Calculated properties

[HSE06+D3] tetragonal AgCuZnSiTe₄ [#82]: E_f = -0.19 eV per atom
[r²SCAN] cubic ZrNi₄In [#216]: E_f = -0.38 eV per atom
[r2SCAN+rVV10] CuHg2AlSe4 [I-4]: E_f = -0.49 eV per atom
[r2SCAN+rVV10] monoclinic Ti₄V₂O₁₃ [#12]: E_f = -3.02 eV per atom
[r²SCAN] cubic Mg₄Ir₇Si₆ [#229]: E_f = -0.66 eV per atom
[r2SCAN+rVV10] Ag2HgSiTe4 [P-42m]: E_f = -0.06 eV per atom
[r²SCAN] CuBe2BS4 [Pmn21]: E_f = -0.83 eV per atom
[revTPSS] D023-ZrGa₃: E_f = -0.61 eV per atom
[r²SCAN] cubic Ni₄Zn₅As₄ [#215]: E_f = -0.14 eV per atom
[r²SCAN] ZnCrO4 [I-4]: E_f = -1.71 eV per atom
[r²SCAN] tetragonal Mn2B [I4/mcm]: E_f = -0.27 eV per atom; vs lab value: formation enthalpy -91.6 kJ/mol (tetragonal, 298 K)
[r²SCAN] orthorhombic BeWN₂ [#58]: E_f = -0.90 eV per atom
[r²SCAN] trigonal Ba₈RuTa₁₅O₄₈ [#149]: E_f = -3.16 eV per atom
[r2SCAN+rVV10] Rb2VSe3 [C2/m]: E_f = -1.24 eV per atom
[r2SCAN+rVV10] tetragonal Li₅Bi₄S₉ [#139]: E_f = -0.84 eV per atom
[r²SCAN] orthorhombic yttrium indium oxide: E_f = -2.82 eV per atom